Simulation summary

r2SCAN+D3(BJ)-ATM run on Lu2Sn2O7 (space group Fd-3m), Ca substituting for Lu, 1 in 8 (remark: doubtful: the moment doesn't fit the electron count, so bands are partly filled on this k-mesh) finished: total magnetization of the cell = 0.679 μB, largest local magnetic moment (spin contribution) = 0.044 μB
PBEsol run on cesium scandium sulfide (CsScS2) (space group R3m), neutral v_S (site 1 of 2), 28-atom simulation cell (remark: doubtful: the moment doesn't fit the electron count, so bands are partly filled on this k-mesh) finished: total magnetization of the cell = 1.01 μB, largest local magnetic moment (spin contribution) = 0.069 μB
r2SCAN run on RbSnCl3 (space group R-3), Tl substituting for Sn, 12.5% Tl finished: total magnetization of the cell = 1 μB, largest local magnetic moment (spin contribution) = 0.074 μB
r2SCAN run on francium nickel bromide (FrNiBr3) (space group P6_3/mmc), neutral v_Fr, 30-atom simulation cell finished: total magnetization of the cell = 11 μB, largest local magnetic moment (spin contribution) = 1.472 μB
PBEsol run on cesium fluoroborate (space group Pnma), Ra_Cs, 1/4 substitution (remark: doubtful: the cell isn't fully relaxed) finished: total magnetization of the cell = 0.500 μB, largest local magnetic moment (spin contribution) = 0.045 μB
PBEsol run on Tl2HgSiTe4 (space group I-42m), neutral Hg vacancy, 32-atom cell (remark: doubtful: the moment doesn't fit the electron count, so bands are partly filled on this k-mesh) finished: total magnetization of the cell = 0.802 μB, largest local magnetic moment (spin contribution) = 0.066 μB
r2SCAN run on M-yttrium orthoniobate, Lu_Nb, 1/4 substitution finished: total magnetization of the cell = 2 μB, largest local magnetic moment (spin contribution) = 0.583 μB
PBEsol run on lanthanum niobium oxide (La3NbO7) (space group C222_1), Sr_La (6-fold site), doped with 16.7% strontium finished: total magnetization of the cell = 1 μB, largest local magnetic moment (spin contribution) = 0.174 μB